DFT results

formula & space group & case & theory & theoretical E$_{g}$ [eV] \\
\hline
LaCoSb$_{2}$ & P4/nmm & (100) surface, 10.9 Å film & HISS & 0.00 \\